Calculated properties

Within DFT-r2SCAN, B₂AsP (space group P4̄m2, #115) is found to have a cell volume per atom of 12.7 Å^3/atom.

Mg₃Ni₂₀B₆ (111) (space group Fm3̄m, #225) was studied in DFT-r2SCAN (remark: on the MgNi6 side of (111), with the saddle 0.31 eV below the gas), where its CO dissociation barrier starting from the gas-phase molecule at the r2SCAN level equals 0.00 eV.

Within DFT-r2SCAN, SrCaBiTaO₆ (space group P2₁, #4) is found to have a calculated E_gap of 3.13 eV.

Within DFT-r2SCAN, NaBa₂SrCdAsS₃ (space group R3m, #160) is found to have a modulus of elasticity in shear of 28 GPa and an elastic modulus of 69 GPa.

Within DFT-r2SCAN, a neutral W vacancy in W3SeF16 (space group P1) (W-rich) is found to have a formation energy of 4.85 eV.

Y₄InN₅ (space group R3̄m, #166) was studied in DFT-r2SCAN, where its mass density equals 6.31 g/cm3 and its atomization energy per atom equals 5.84 eV per atom.

La5Nd3O12 (space group I213) was studied in DFT-HSE06 (remark: 4f moments left out), where its magnetic moment equals 0.00 μB per atom.

Within r2SCAN+rVV10, MgZnTe2 (space group P-4m2) is found to have a modulus of elasticity in shear of 17 GPa and an elastic modulus of 46 GPa.

Within r2SCAN+rVV10, RbAgZrSeS2 (space group Cmcm) is found to have a B0 of 40 GPa.

CsYTe2 (space group R-3m) was studied in r2SCAN+rVV10, where its E_form equals -1.67 eV per atom.

ordered CdTe₀.₇₅Se₀.₂₅ (space group P4̄3m, #215) was studied in DFT-HSE06, where its calculated E_gap equals 1.44 eV.

Ac₃AsS₃ (space group R3c, #161) was studied in DFT-r2SCAN, where its magnetic moment equals 0.00 μB per atom.

Within DFT-r2SCAN, PtCd (space group P4/mmm, #123) is found to have an E_form of -0.40 eV per atom.

Sr₂HgTeO₆ (space group P2₁/c, #14) was studied in DFT-r2SCAN, where its E_form equals -1.95 eV per atom.

ZnTiRuO₆ (space group Cmmm, #65) was studied in DFT-r2SCAN, where its E_form equals -1.82 eV per atom.

Ti8VB18 (space group P6/mmm) was studied in DFT-r2SCAN, where its B0 equals 264 GPa.